Simulation summary

MgIn3Sn2 (Cmmm) / r²SCAN / density of states within about 0.2 eV of the Fermi level 0.421 states/eV per atom
Ca3ZrPd4 (P4/mmm) / r²SCAN / density of states within about 0.2 eV of the Fermi level 0.428 states/eV per atom
monoclinic La2NiAgZn(0 0 1) (P21/m, No. 11), 20.7 Å film / WC / density of states within about 0.2 eV of the Fermi level 0.775 states/eV per atom
Ti3MoRh (Cmcm), (001) surface, 4.4 Å film / HSE12s / density of states within about 0.2 eV of the Fermi level 0.681 states/eV per atom
Rh3BSn (P4/mbm), (101) surface, 10.2 Å film / BEEF-vdW / density of states within about 0.2 eV of the Fermi level 0.514 states/eV per atom
tetragonal HfCuGeSi(1 0 1) (P4/nmm, No. 129), 10.3 Å film / TASK / density of states within about 0.2 eV of the Fermi level 0.335 states/eV per atom
ThCr2Si2-type TbIr2Si2 / r²SCAN / density of states within about 0.2 eV of the Fermi level 0.389 states/eV per atom / spin polarisation near the Fermi level -21.79 % / largest spin moment on one atom 5.871 μB; vs lab value: ordered moment 8.1 μB (I, for Tb)
VMnAl2, (110)-oriented film, about 12 Å thick, with Ga for the outermost Al / GGA-PBEsol (remark: doubtful) / density of states within about 0.2 eV of the Fermi level 0.483 states/eV per atom / spin polarisation near the Fermi level -42.70 % / largest spin moment on one atom 2.076 μB
trigonal YHf2N3 (P-3m1, No. 164) / GGA-PBEsol / density of states within about 0.2 eV of the Fermi level 0.245 states/eV per atom / shear modulus (Hill average) 167.9 GPa / Young's modulus (Hill average) 409.4 GPa / elastic constant C11 455.7 GPa / elastic constant C12 122.6 GPa / elastic constant C13 147.9 GPa
tetragonal BaScAu (P4/nmm, No. 129) / HSE03+SOC / density of states within about 0.2 eV of the Fermi level 1.120 states/eV per atom
orthorhombic Zr2Ni2In(1 1 0) (Cmmm, No. 65), 3.8 Å film / r²SCAN (remark: doubtful) / density of states within about 0.2 eV of the Fermi level 1.283 states/eV per atom
monoclinic Si2CGe(0 1 0) (C2/m, No. 12), 3.5 Å film / GGA-PBEsol / density of states within about 0.2 eV of the Fermi level 0.066 states/eV per atom
CaPdAuGa2, (100)-oriented film, about 8 Å thick (on the ordered crystal's own axes) / HSE (remark: doubtful) / density of states within about 0.2 eV of the Fermi level 0.506 states/eV per atom
Au3AgCu2 (P4/mmm), (101) surface, 10.9 Å film / HSE / density of states within about 0.2 eV of the Fermi level 0.241 states/eV per atom
Ba3Pd2Ga2 (Immm) / GGA-PBEsol / density of states within about 0.2 eV of the Fermi level 0.600 states/eV per atom
monoclinic V7W2Mo2(1 0 0) (C2/m, No. 12), 16.2 Å film / HSE / density of states within about 0.2 eV of the Fermi level 0.737 states/eV per atom